KTlBe2F8 (space group C2/m)
functional: r2SCAN
electron density-of-states effective mass: 1.7 m0
N_C (300 K): 5.4e+19 per cm³
ΔE to next CB: 4.68 eV
hole mass: 11 m0
valence-band density-of-states effective mass: 12 m0
effective density of states in the valence band at 300 K: 9.9e+20 per cm³